crystal	symmetry	case	method	remark	electron band mass [mₑ]	lab value
Pb3Te2Br2	No. 12	-	MS1	-	0.23	-
Hg2Be5S7	No. 119	-	HSE06	-	0.42	-
Ca2MgTe3	No. 71	-	WC	doubtful	0.36	-
GeHfO3	No. 221	at 3 GPa	PBEsol	-	0.27	-
SiI3At	Pmn21	at 6 GPa	r2SCAN+D3(BJ)	-	0.43	-
AsSeF	No. 186	-	HSE06	-	0.20	-
ordered Si0.5Ge0.5S2	No. 82	-1% biaxial strain in the (100) plane	PBEsol	-	0.74	-
Si6H16O4P2	No. 2	-	rVV10	-	0.66	-
CsCdCoH6	No. 149	at 6 GPa	r2SCAN	-	1.02	-
ordered CuZn0.5Cd0.5GaS3	No. 1	-	r2SCAN	-	0.16	-
C18H16N4O2	No. 2	at 4 GPa	GLLB-SC	doubtful	5.33	-
Li2SrNb2O7	I4/mmm	-	PBEsol	-	0.40	-
In2Si4O11	P-1	-	HSE06+D3	-	0.60	-
C30H36Br2N2O4	P-1	at 0.5 GPa	HISS	-	3.27	-
open-framework silicon (Si24)	No. 63	+1.6% uniaxial strain along [001]	PBEsol	doubtful: the result may have an error that comes from the set-up or the analysis	0.28	unstrained Si (phase not stated): electron mass = 0.19 m_e (smallest effective mass)
Li2HgGeS2Se2	No. 42	+1% biaxial strain in the (001) plane	HSE06	-	0.20	-
AlB5N4P2	No. 187	-	rev-vdW-DF2	-	0.41	-
hexagonal Al4SiC4	-	at 4.5 GPa	PBEsol+D3(BJ)	-	0.32	-
MgIn2HfO6	No. 148	-1.5% uniaxial strain along [1-100]	optB88-vdW	-	0.34	-
ZnAl2O4 spinel	Fd-3m	+1% uniaxial strain along [110], other dimensions held	HSE06	-	0.36	-
magnesium nitride (Mg3N2)	No. 164	-3% biaxial strain in the (11-20) plane	mBJ	-	0.27	-
MgPb3Se2Te2	No. 160	-2% biaxial strain in the (10-10) plane	r2SCAN	-	0.23	-
monoclinic Ba2BiTaO6	-	-	MS2	-	0.49	-
Sr2SH2	No. 139	-	r2SCAN	-	0.50	-